{"formula": "adsorbate-free GaAs(110)", "case": "recoil ejection of As from the surface, PKA: outermost As with 3 As–Ga bonds to the surface, E_PKA = 7.916 eV, direction: outward normal, cell: 1.35 nm², temperature: 0 K, one trajectory", "xc": "r2SCAN molecular dynamics", "site-projected magnetic moment of the As (atomic spheres) at 13.18 fs [Bohr magnetons]": 0.00, "site-projected magnetic moment of the As (atomic spheres) at 24.25 fs [Bohr magnetons]": 0.00, "site-projected magnetic moment of the As (atomic spheres) at 39.73 fs [Bohr magnetons]": 0.31, "site-projected magnetic moment of the As (atomic spheres) at 58.73 fs [Bohr magnetons]": 0.44, "site-projected magnetic moment of the As (atomic spheres) at 81.86 fs [Bohr magnetons]": 0.94, "site-projected magnetic moment of the As (atomic spheres) at 109.38 fs [Bohr magnetons]": 1.06}